DFT results

We ran r2SCAN on HSE06 geometries on a defect pair of titanium-site aluminum and the oxygen vacancy in anatase titanium(IV) oxide (No. 141) (charge +2, spin 1/2, about C1 symmetry, nucleus: Ti with 6 O at 1.86 to 2.05 Å, 2.05 Å from the atom with the most spin) (remark: the defect's images may have set the spin's place) and found that its nuclear quadrupole coupling constant CQ of ⁴⁷Ti is 17.4 MHz and its net spin within the atom's Voronoi cell is -0.028 electrons.